When trigonal Pd-Al compound Pd2Al3 (#164) (D513 structure, in tension along [0001], other stresses relaxed) is calculated with DFT-r2SCAN, the shortest Pd-Al distance (among the unstrained crystal's neighbours, at the highest stress) is 2.56 Å, the longest Pd-Al distance (among the unstrained crystal's neighbours, at the highest stress) is 3.30 Å, the shortest Pd-Pd distance (among the unstrained crystal's neighbours, at the highest stress) is 3.18 Å, the longest Pd-Pd distance (among the unstrained crystal's neighbours, at the highest stress) is 3.18 Å, the shortest Al-Al distance (among the unstrained crystal's neighbours, at the highest stress) is 2.83 Å and the longest Al-Al distance (among the unstrained crystal's neighbours, at the highest stress) is 3.21 Å.